HfZrO4 [Pc], La on Hf's site next to a vacancy of O, polar orthorhombic phase, Hf and Zr in alternate (001) planes, charge 0, spin 1/2, on the O site with 2 Hf and 1 Zr at a mean 2.11 Å, about C1 symmetry, nucleus: Zr with 7 O at 2.04 to 2.27 Å, 3.53 Å from the atom with the most spin by r2SCAN on HSE06 geometries (remark: the isotropic part is numerically unsure by about 3 MHz; the isotropic part lacks core polarization; in a test radical the isotropic part was over 25% off the all-electron value) -> ⁹¹Zr isotropic hyperfine coupling constant -12.9 MHz
reaction SiH2I2* → SiH2I* + I* on Si-terminated IrSi(011) (axes b < a < c) precovered with 2.5 CH2CHCH2 per nm², 1.57 nm² cell by harmonic transition-state theory on r2SCAN+rVV10//rev-vdW-DF2 (remark: the same calculation in rev-vdW-DF2 missed its lab check on clean surfaces' barriers; it may split as it lands; the saddle is mainly another motion than the bond's breaking) -> log₁₀ of the forward rate constant kf (s⁻¹) at 200 °C 4.0, log₁₀ of the forward rate constant kf (s⁻¹) at 300 °C 5.5, log₁₀ of the forward rate constant kf (s⁻¹) at 400 °C 6.5
reaction Mo(acac)3* → Mo(acac)2* + acac* on Mo(110) predosed with 1.1 acac per nm², 1.75 nm² cell, acac: acetylacetonate by harmonic transition-state theory on rev-vdW-DF2 (remark: this method missed its lab check on clean surfaces' barriers; the layer rearranges into a higher form than its reference, and a lower one may exist; the barrier may be far too high, as the path may not begin at the reactant's lowest pose; close to its periodic image, so may depend on the cell's size; the search may have missed a lower arrangement of the layer; no saddle, and the path may rise further; may be too fast, as any rise to the separated fragments isn't counted) -> log₁₀ of the forward rate constant kf (s⁻¹) at 200 °C 6.3, log₁₀ of the forward rate constant kf (s⁻¹) at 300 °C 7.5, log₁₀ of the forward rate constant kf (s⁻¹) at 400 °C 8.4
self-trapped holes (a peroxide at charge +2) in amorphous Ga-Zn oxide (Ga:Zn = 2:1) by HSE (remark: a learned potential made the glass; not checked against measurements, and a related check on crystals missed) -> site-to-site spread (1σ) in the +2/0 transition level for sites at the top of the valence band 0.16 eV, σ[ε(+2/0) − Ev] across sites at the VBM 0.21 eV
dangling orbital on indium coordinated by two P and one O in the vicinity of the interface that Al2O3 forms with the In-terminated (001) surface of InP, 0.4 Å into the InP from interface 2, the lower cation-terminated (001) face of InP against Al2O3, total charge 0, reaction: In• + NH3 → In-NH2 + H by RPBE (remark: one path at one site in one model; the released atom ends up bonded, not free; not checked against measurements) -> ΔETS vs. DB⁰ + NH3(g) 2.07 eV, EFS relative to neutral DB + NH3(g) 1.33 eV
hydroxylated bixbyite In2O3(111), with 3.4 bridging OH per nm², surface O atom (bonded to In, and to Sn of the adsorbate; accepting an H bond from O; 0.7 Å above the adsorbate-free surface's top heavy atom) beside the adsorbed product of the step O-Sn(NMe2)3* + H2O → O-Sn(NMe2)2(OH)* + HNMe2 (earlier: Sn(NMe2)4 binds at O-H and loses NMe2 as HNMe2), coverage 0.56 per nm² by r2SCAN+rVV10 (remark: the product may have lower forms) -> r(O-In) 2.08 Å, length of the O-Sn bond to the adsorbed species 1.96 Å, H···acceptor distance of the hydrogen bond accepted from O 1.80 Å
Si3H8 adsorbed on Si-terminated NbSi2(10-12) precovered with 7.8 CH3O per nm², 1.53 nm² cell by rev-vdW-DF2 (remark: the surface itself rearranges; an adsorbed state may be short-lived; it may split as it lands) -> net Bader charge of the adsorbate 0.01 e, adsorption-induced work function shift Δφ 0.06 eV, highest unscaled harmonic adsorbate frequency ω_max 2164 cm-1
La-substituted wurtzite Zn0.67Mg0.33O (cation-site fraction 4.17%) with compensating cation vacancies (cation-site fraction 2.08%), stress-free, one quasi-random Zn29Mg16La2O48 cell, uniform polarization reversal through the layered hexagonal structure by r²SCAN (remark: the same calculation in r2SCAN+rVV10 missed its lab check; real films switch at far lower fields) -> intrinsic switching field from the maximum slope of the energy path, forward 10.6 MV/cm, intrinsic coercive field from the maximum slope of the switching path, backward 10.6 MV/cm